DFT results

pseudomorphic Au film on Rh(110) / RPBE (remark: the same calculation in r2SCAN+rVV10 missed its lab check on wetting) / layer 1 addition energy per atom, relative to the equilibrium bulk metal (negative: wets): -0.55 eV / formation energy per atom of monolayer 2 relative to the unstrained bulk metal: -0.01 eV / formation energy per atom of monolayer 3 relative to the unstrained bulk metal: 0.03 eV / Δγ for the first monolayer, bulk-metal reference: -0.84 J/m^2 / binding energy per atom of the first monolayer relative to free atoms (positive = bound): 3.01 eV / first-monolayer subsurface energy relative to the surface overlayer, per atom (negative if burial is favoured): 1.07 eV
pseudomorphic Fe film on Pt(100) / RPBE (remark: the same calculation in r2SCAN+rVV10 missed its lab check on wetting) / layer 1 addition energy per atom, relative to the equilibrium bulk metal (negative: wets): -0.01 eV / formation energy per atom of monolayer 2 relative to the unstrained bulk metal: 0.05 eV / formation energy per atom of monolayer 3 relative to the unstrained bulk metal: -0.06 eV / Δγ for the first monolayer, bulk-metal reference: -0.02 J/m^2 / binding energy per atom of the first monolayer relative to free atoms (positive = bound): 4.28 eV / first-monolayer subsurface energy relative to the surface overlayer, per atom (negative if burial is favoured): -0.89 eV
pseudomorphic Re film on V(110) / PBEsol (remark: the same calculation in r2SCAN+rVV10 missed its lab check on wetting) / layer 1 addition energy per atom, relative to the equilibrium bulk metal (negative: wets): -0.19 eV / formation energy per atom of monolayer 2 relative to the unstrained bulk metal: 0.53 eV / formation energy per atom of monolayer 3 relative to the unstrained bulk metal: 0.32 eV / Δγ for the first monolayer, bulk-metal reference: -0.49 J/m^2 / binding energy per atom of the first monolayer relative to free atoms (positive = bound): 8.98 eV / first-monolayer subsurface energy relative to the surface overlayer, per atom (negative if burial is favoured): -0.15 eV
pseudomorphic Au on Ir(110) / RPBE (remark: the same calculation in r2SCAN+rVV10 missed its lab check on wetting) / layer 1 addition energy per atom, relative to the equilibrium bulk metal (negative: wets): -0.60 eV / formation energy per atom of monolayer 2 relative to the unstrained bulk metal: 0.00 eV / formation energy per atom of monolayer 3 relative to the unstrained bulk metal: 0.00 eV / Δγ for the first monolayer, bulk-metal reference: -0.90 J/m^2 / binding energy per atom of the first monolayer relative to free atoms (positive = bound): 3.06 eV / first-monolayer subsurface energy relative to the surface overlayer, per atom (negative if burial is favoured): 1.78 eV
coherently strained Ti film on bare TiC(100) / rev-vdW-DF2 (remark: the same calculation in r2SCAN+rVV10 missed its lab check on wetting) / layer 1 addition energy per atom, relative to the equilibrium bulk metal (negative: wets): 0.13 eV / formation energy per atom of monolayer 2 relative to the unstrained bulk metal: -0.34 eV / formation energy per atom of monolayer 3 relative to the unstrained bulk metal: 0.16 eV / Δγ for the first monolayer, bulk-metal reference: 0.22 J/m^2 / binding energy per atom of the first monolayer relative to free atoms (positive = bound): 5.26 eV
pseudomorphic Ta overlayer on bare TiN(111)-Ti / RPBE (remark: the same calculation in r2SCAN+rVV10 missed its lab check on wetting; the slab's magnetism may be an artefact) / layer 1 addition energy per atom, relative to the equilibrium bulk metal (negative: wets): 0.22 eV / formation energy per atom of monolayer 2 relative to the unstrained bulk metal: 0.01 eV / formation energy per atom of monolayer 3 relative to the unstrained bulk metal: 0.10 eV / Δγ for the first monolayer, bulk-metal reference: 0.45 J/m^2 / binding energy per atom of the first monolayer relative to free atoms (positive = bound): 7.26 eV
pseudomorphic V on TiN(111) with 1 ML O in place of the next N layer / rev-vdW-DF2 (remark: the same calculation in r2SCAN+rVV10 missed its lab check on wetting; an idealized termination) / layer 1 addition energy per atom, relative to the equilibrium bulk metal (negative: wets): 1.55 eV / Δγ for the first monolayer, bulk-metal reference: 3.22 J/m^2
pseudomorphic V film on Au(111) / rev-vdW-DF2 (remark: the same calculation in r2SCAN+rVV10 missed its lab check on wetting) / layer 1 addition energy per atom, relative to the equilibrium bulk metal (negative: wets): 1.23 eV / formation energy per atom of monolayer 2 relative to the unstrained bulk metal: -0.34 eV / formation energy per atom of monolayer 3 relative to the unstrained bulk metal: 0.26 eV / Δγ for the first monolayer, bulk-metal reference: 2.66 J/m^2 / first-monolayer subsurface energy relative to the surface overlayer, per atom (negative if burial is favoured): -0.91 eV
pseudomorphic Pd film on Nb(100) / RPBE (remark: the same calculation in r2SCAN+rVV10 missed its lab check on wetting; this method wrongly makes the bulk metal magnetic) / layer 1 addition energy per atom, relative to the equilibrium bulk metal (negative: wets): -1.27 eV / formation energy per atom of monolayer 2 relative to the unstrained bulk metal: -0.22 eV / formation energy per atom of monolayer 3 relative to the unstrained bulk metal: 0.16 eV / Δγ for the first monolayer, bulk-metal reference: -1.84 J/m^2
pseudomorphic Nb on Al(110) / rev-vdW-DF2 (remark: the same calculation in r2SCAN+rVV10 missed its lab check on wetting) / layer 1 addition energy per atom, relative to the equilibrium bulk metal (negative: wets): 0.91 eV / formation energy per atom of monolayer 2 relative to the unstrained bulk metal: 0.12 eV / formation energy per atom of monolayer 3 relative to the unstrained bulk metal: 0.15 eV / Δγ for the first monolayer, bulk-metal reference: 1.26 J/m^2 / first-monolayer subsurface energy relative to the surface overlayer, per atom (negative if burial is favoured): -1.37 eV
pseudomorphic Ag film on Ir(111) / r²SCAN+rVV10 (remark: this method missed its lab check on wetting) / layer 1 addition energy per atom, relative to the equilibrium bulk metal (negative: wets): -0.23 eV / formation energy per atom of monolayer 2 relative to the unstrained bulk metal: 0.02 eV / formation energy per atom of monolayer 3 relative to the unstrained bulk metal: 0.08 eV / Δγ for the first monolayer, bulk-metal reference: -0.58 J/m^2 / binding energy per atom of the first monolayer relative to free atoms (positive = bound): 3.40 eV / first-monolayer subsurface energy relative to the surface overlayer, per atom (negative if burial is favoured): 0.90 eV
pseudomorphic Cu film on Mo(100) / r²SCAN+rVV10 (remark: this method missed its lab check on wetting; the slab's magnetism may be an artefact) / layer 1 addition energy per atom, relative to the equilibrium bulk metal (negative: wets): -0.26 eV / formation energy per atom of monolayer 2 relative to the unstrained bulk metal: -0.16 eV / formation energy per atom of monolayer 3 relative to the unstrained bulk metal: 0.22 eV / Δγ for the first monolayer, bulk-metal reference: -0.42 J/m^2 / binding energy per atom of the first monolayer relative to free atoms (positive = bound): 4.39 eV / first-monolayer subsurface energy relative to the surface overlayer, per atom (negative if burial is favoured): 1.21 eV
pseudomorphic V film on Co(0001) / RPBE (remark: the same calculation in r2SCAN+rVV10 missed its lab check on wetting) / layer 1 addition energy per atom, relative to the equilibrium bulk metal (negative: wets): 0.45 eV / formation energy per atom of monolayer 2 relative to the unstrained bulk metal: 0.16 eV / formation energy per atom of monolayer 3 relative to the unstrained bulk metal: 0.24 eV / Δγ for the first monolayer, bulk-metal reference: 1.32 J/m^2 / binding energy per atom of the first monolayer relative to free atoms (positive = bound): 4.38 eV
pseudomorphic Ti film on Zr(0001) / rev-vdW-DF2 (remark: the same calculation in r2SCAN+rVV10 missed its lab check on wetting) / layer 1 addition energy per atom, relative to the equilibrium bulk metal (negative: wets): 0.31 eV / formation energy per atom of monolayer 2 relative to the unstrained bulk metal: 0.12 eV / Δγ for the first monolayer, bulk-metal reference: 0.56 J/m^2 / binding energy per atom of the first monolayer relative to free atoms (positive = bound): 5.07 eV / first-monolayer subsurface energy relative to the surface overlayer, per atom (negative if burial is favoured): -0.18 eV
pseudomorphic Os film on Hf(0001) / r²SCAN+rVV10 (remark: this method missed its lab check on wetting; the slab's magnetism may be an artefact) / layer 1 addition energy per atom, relative to the equilibrium bulk metal (negative: wets): 0.69 eV / formation energy per atom of monolayer 2 relative to the unstrained bulk metal: 2.01 eV / formation energy per atom of monolayer 3 relative to the unstrained bulk metal: 1.07 eV / Δγ for the first monolayer, bulk-metal reference: 1.26 J/m^2 / binding energy per atom of the first monolayer relative to free atoms (positive = bound): 7.87 eV / first-monolayer subsurface energy relative to the surface overlayer, per atom (negative if burial is favoured): -0.68 eV
pseudomorphic Ru on Ni(100) / r²SCAN+rVV10 (remark: this method missed its lab check on wetting) / layer 1 addition energy per atom, relative to the equilibrium bulk metal (negative: wets): 0.60 eV / formation energy per atom of monolayer 2 relative to the unstrained bulk metal: 0.72 eV / formation energy per atom of monolayer 3 relative to the unstrained bulk metal: 0.51 eV / Δγ for the first monolayer, bulk-metal reference: 1.61 J/m^2 / binding energy per atom of the first monolayer relative to free atoms (positive = bound): 6.07 eV / first-monolayer subsurface energy relative to the surface overlayer, per atom (negative if burial is favoured): -0.01 eV
pseudomorphic Mo film on Pd(110) / rev-vdW-DF2 (remark: the same calculation in r2SCAN+rVV10 missed its lab check on wetting) / layer 1 addition energy per atom, relative to the equilibrium bulk metal (negative: wets): 0.80 eV / formation energy per atom of monolayer 2 relative to the unstrained bulk metal: 0.03 eV / formation energy per atom of monolayer 3 relative to the unstrained bulk metal: 0.35 eV / Δγ for the first monolayer, bulk-metal reference: 1.19 J/m^2 / binding energy per atom of the first monolayer relative to free atoms (positive = bound): 5.96 eV / first-monolayer subsurface energy relative to the surface overlayer, per atom (negative if burial is favoured): -0.98 eV
pseudomorphic V film on Fe(110) / RPBE (remark: the same calculation in r2SCAN+rVV10 missed its lab check on wetting) / layer 1 addition energy per atom, relative to the equilibrium bulk metal (negative: wets): 0.08 eV / formation energy per atom of monolayer 2 relative to the unstrained bulk metal: -0.09 eV / formation energy per atom of monolayer 3 relative to the unstrained bulk metal: 0.05 eV / Δγ for the first monolayer, bulk-metal reference: 0.21 J/m^2 / binding energy per atom of the first monolayer relative to free atoms (positive = bound): 4.76 eV / first-monolayer subsurface energy relative to the surface overlayer, per atom (negative if burial is favoured): -0.25 eV
pseudomorphic Pd film on Rh(100) / rev-vdW-DF2 (remark: the same calculation in r2SCAN+rVV10 missed its lab check on wetting) / layer 1 addition energy per atom, relative to the equilibrium bulk metal (negative: wets): -0.35 eV / formation energy per atom of monolayer 2 relative to the unstrained bulk metal: -0.01 eV / formation energy per atom of monolayer 3 relative to the unstrained bulk metal: 0.04 eV / Δγ for the first monolayer, bulk-metal reference: -0.77 J/m^2 / binding energy per atom of the first monolayer relative to free atoms (positive = bound): 4.37 eV / first-monolayer subsurface energy relative to the surface overlayer, per atom (negative if burial is favoured): 0.60 eV
pseudomorphic Al film on Rh(100) / PBEsol (remark: the same calculation in r2SCAN+rVV10 missed its lab check on wetting) / layer 1 addition energy per atom, relative to the equilibrium bulk metal (negative: wets): -1.39 eV / formation energy per atom of monolayer 2 relative to the unstrained bulk metal: -0.14 eV / formation energy per atom of monolayer 3 relative to the unstrained bulk metal: 0.01 eV / Δγ for the first monolayer, bulk-metal reference: -3.12 J/m^2 / binding energy per atom of the first monolayer relative to free atoms (positive = bound): 5.20 eV / first-monolayer subsurface energy relative to the surface overlayer, per atom (negative if burial is favoured): -0.39 eV
pseudomorphic Ti on Nb(100) / PBEsol (remark: the same calculation in r2SCAN+rVV10 missed its lab check on wetting) / layer 1 addition energy per atom, relative to the equilibrium bulk metal (negative: wets): -0.53 eV / formation energy per atom of monolayer 2 relative to the unstrained bulk metal: 0.19 eV / formation energy per atom of monolayer 3 relative to the unstrained bulk metal: 0.08 eV / Δγ for the first monolayer, bulk-metal reference: -0.80 J/m^2 / binding energy per atom of the first monolayer relative to free atoms (positive = bound): 6.36 eV / first-monolayer subsurface energy relative to the surface overlayer, per atom (negative if burial is favoured): 0.63 eV
pseudomorphic Ti film on Au(111) / PBEsol (remark: the same calculation in r2SCAN+rVV10 missed its lab check on wetting) / layer 1 addition energy per atom, relative to the equilibrium bulk metal (negative: wets): 0.29 eV / formation energy per atom of monolayer 2 relative to the unstrained bulk metal: -0.23 eV / formation energy per atom of monolayer 3 relative to the unstrained bulk metal: 0.08 eV / Δγ for the first monolayer, bulk-metal reference: 0.65 J/m^2 / binding energy per atom of the first monolayer relative to free atoms (positive = bound): 5.53 eV / first-monolayer subsurface energy relative to the surface overlayer, per atom (negative if burial is favoured): -0.99 eV
pseudomorphic Cu on Nb(110) / r²SCAN+rVV10 (remark: this method missed its lab check on wetting) / layer 1 addition energy per atom, relative to the equilibrium bulk metal (negative: wets): -0.02 eV / formation energy per atom of monolayer 2 relative to the unstrained bulk metal: 0.23 eV / formation energy per atom of monolayer 3 relative to the unstrained bulk metal: 0.40 eV / Δγ for the first monolayer, bulk-metal reference: -0.04 J/m^2 / binding energy per atom of the first monolayer relative to free atoms (positive = bound): 4.15 eV / first-monolayer subsurface energy relative to the surface overlayer, per atom (negative if burial is favoured): 0.76 eV
pseudomorphic Os film on Re(0001) / r²SCAN+rVV10 (remark: this method missed its lab check on wetting) / layer 1 addition energy per atom, relative to the equilibrium bulk metal (negative: wets): -0.16 eV / formation energy per atom of monolayer 2 relative to the unstrained bulk metal: 0.26 eV / formation energy per atom of monolayer 3 relative to the unstrained bulk metal: -0.01 eV / Δγ for the first monolayer, bulk-metal reference: -0.39 J/m^2 / binding energy per atom of the first monolayer relative to free atoms (positive = bound): 8.72 eV / first-monolayer subsurface energy relative to the surface overlayer, per atom (negative if burial is favoured): 0.10 eV